transition-state theory on r²SCAN+rVV10 run on Si(001)-(2×1)-H surface with SB steps (unrebonded), reaction Si3H8(g) + H* → SiH3* + Si2H6(g) (exchange with a surface group; the molecule's Si atom gives one of its own H atoms to the leaving group, and takes the surface's) at a surface Si atom at a step's edge, slab model with a 4.73 nm² lateral cell (remark: not checked against measurements) finished: log10(rate/s⁻¹) per free site from the gas at 1 Torr, 400 °C = -9.1, log10(rate/s⁻¹) per free site from the gas at 1 Torr, 600 °C = -6.7, log10(rate/s⁻¹) per free site from the gas at 1 Torr, 800 °C = -5.1, log10(rate/s⁻¹) per free site from the gas at 1 Torr, 1000 °C = -4.0, log10 k (s⁻¹) for barrier crossing from the adsorbed state, 400 °C = 0.3, log10 k (s⁻¹) for barrier crossing from the adsorbed state, 600 °C = 3.1